Computed values

- stack with a mixed oxide of beryllium (75%) and molybdenum (25%) between amorphous SiO2 and amorphous HfO2: r2SCAN meta-GGA (remark: a learned potential made the glass) added thickness 1.96 Å, energy per cation from its crystalline oxide 0.402 eV
- stack with a mixed oxide of cesium (75%) and yttrium (25%) between amorphous SiO2 and amorphous HfO2: r2SCAN meta-GGA (remark: a learned potential made the glass) added thickness 3.54 Å, energy per cation from its crystalline oxide -1.32 eV
- stack with a mixed oxide of gallium (75%) and yttrium (25%) between amorphous SiO2 and amorphous HfO2: r2SCAN meta-GGA (remark: a learned potential made the glass) added thickness 2.21 Å, energy per cation from its crystalline oxide 0.161 eV